{"compound": "MoLaO3(001) surface", "space_group": "Pnma", "method": "r²SCAN+U", "surface energy per unit area [J m⁻²]": 1.5}
{"compound": "InAg2BSe4(110) surface", "space_group": "I-4", "method": "r²SCAN+rVV10", "surface energy per unit area [J m⁻²]": 0.4}
{"compound": "SnMgCu2Te4(121) surface", "space_group": "I-4", "method": "r²SCAN+rVV10", "surface energy per unit area [J m⁻²]": 0.6}
{"compound": "Cd4OS3(210) surface", "space_group": "Pmn21", "method": "r2SCAN", "surface energy per unit area [J m⁻²]": 0.5}
{"compound": "ZrSc3O(10-11) surface", "space_group": "R3m", "method": "r2SCAN", "surface energy per unit area [J m⁻²]": 1.6}
{"compound": "Fe2La5B6(0001) surface", "space_group": "R-3m", "method": "r²SCAN+rVV10", "surface energy per unit area [J m⁻²]": 0.8}
{"compound": "Tl4AuDy5(110) surface", "space_group": "P4/mmm", "method": "r2SCAN", "surface energy per unit area [J m⁻²]": 0.9}
{"compound": "Hf5Sc(10-10) surface", "space_group": "P-62m", "method": "r2SCAN", "surface energy per unit area [J m⁻²]": 1.8}